Simulation summary

compound  system  method  remark  result
reaction of HF with the titanium silicate model compound Ti(OH)3-OSi(OH)3 to break the Ti–O bond under aqueous conditions  3 further explicit waters, etchant at 1 mol/L, a path on which the metal first binds the new group  r2SCAN-D4/SMD//B3LYP-D4  this method missed its lab check; the metal has fewer neighbors than in many solids, so may react far more easily than its film; the metal may hold too few waters; ωB97M-V's barriers on metals are below measured ones; forms with a further bridge, which can be much lower, were left out  activation free energy at 25 °C (largest rise from the reactants or any earlier minimum) 44.0 kJ mol⁻¹; common logarithm of the transition-state theory (TST) rate per bond per second in 1 molar etchant at 25 °C 5.1
the aqueous cleavage of the Si-Si bond of SiH3-SiH3 (a cluster model of silicon) by water  6 further explicit waters, in pure water, associative path  ωB97M-V/SMD//B3LYP-D4  this method missed its lab check  activation free energy at 25 °C (largest rise from the reactants or any earlier minimum) 120.1 kJ mol⁻¹; base-10 logarithm of the per-bond Eyring rate (s⁻¹) in neat water at 25 °C -8.2